DFT results

[optB88-vdW//rev-vdW-DF2] conversion of surface-bound Al(CH₃)₂ and MoO₂Cl₂ into surface-bound Al(CH₃)₂Cl and MoO₂Cl on Mo(111) (remark: this method puts whole depositions too far uphill): reaction energy (each species adsorbed separately) = -0.62 eV
[rev-vdW-DF2] the reaction SiH3I* → SiH3* + I* on Si-terminated TiSi(210) (axes b < c < a) (remark: not checked against measurements): reaction energy (each species adsorbed separately) = -0.11 eV
[optB88-vdW//rev-vdW-DF2] surface reaction RhO(chd)(ads) → RhO(ads) + chd(ads) on Rh(211), chd: 1,3-cyclohexadiene (remark: this method puts whole depositions too far uphill): reaction energy (each species adsorbed separately) = -0.58 eV
[r2SCAN+rVV10] clean (111) facet of Cu, reaction Hf(OtBu)4 → Hf(OtBu)3* + OtBu* (Hf(OtBu)4 = tetrakis(tert-butoxo)hafnium) at a full inhibitor layer of butanethiol (bound by BuSH → C4H9S* + ½ H2; 6.1 per nm²), 1.48 nm² cell (remark: not checked against measurements; a product has no bond to the surface, and might desorb; a surface atom is drawn up, over an unknown barrier; includes a rearrangement of the surface; the inhibitors move aside, over an unknown barrier): reaction energy (from the separated reactants to the adsorbed products) = 2.40 eV